DFT (r2SCAN) predicts that AlLiC [F-43m, #216] (remark: doubtful: two programs disagree under PBEsol) has a formation energy from the elements of -0.3 eV per atom.